Ru2NiCu (space group No. 123), Mn_Cu, 1 in every 9 substituted | HSE06 hybrid DFT (remark: doubtful: the cells may be in different spin or electronic states, so their differences needn't come from the stated change) | density of states N(E) averaged over approximately E_F ± 0.4 eV 0.514 states/eV per atom | total spin magnetic moment of the cell 14.46 μB
Ag2SiTe3 (space group Cmc21) | DFT-LDA | formation energy per atom 0.11 eV atom⁻¹
ScIrCoSn (space group No. 216), (110) face, film 6.7 angstroms in thickness | r2SCAN meta-GGA | vacuum work function 4.08 eV
BaCu2Si (space group No. 166) | HSE06 hybrid DFT | density of states N(E) averaged over approximately E_F ± 0.4 eV 0.321 states/eV per atom
La4Ni3Sb8 (space group Fmm2), Cd substituting for Sb (site 3 of 3), 1 in 16 | GGA-PBEsol | substitution energy E_sub 1.67 eV
SrAgBi (space group No. 166), (11-20) face, film 7.5 angstroms in thickness | GGA-PBEsol | surface energy γ 0.64 J/m2
Y3C2 (space group No. 164), (11-20) face, film 5.4 angstroms in thickness | SG4 (remark: doubtful: it includes the strain energy of another functional's geometry) | surface energy γ 1.66 J/m2
Cd2Zn2S3Se (space group R3m), In substituting for Cd (site 1 of 2), 1 in 8 | TM (remark: doubtful: it includes the strain energy of another functional's geometry) | substitution energy E_sub 0.97 eV